Q: What does DFT-PBEsol give for MnFe₂Ni₄Ga [Amm2] (remark: doubtful: the cell and its end members may not have kept one structure)?
A: The ΔE_mix vs. P6̄m2 MnFe₆Ga and P6̄m2 MnNi₆Ga is 50.69 meV per atom.